Computed values

Compound	System	Theory	Remark	¹⁷O quadrupolar coupling constant C_Q [MHz]
amorphous-phase InGaZnO₄	O atom (bonded to 2 Ga and 1 Zn; 2.60 Å from the defect) at an O vacancy (charge +2; the missing O was bonded to 3 In and 1 Ga; nearest metals In at 2.1 Å, Ga at 2.3 Å, In at 2.5 Å, In at 3.0 Å and Ga at 3.3 Å)	HSE06 on r²SCAN geometries	such values missed their lab check; a learned potential made the glass; includes a lasting rearrangement of the glass; the sign means little, as η is near 1	4.51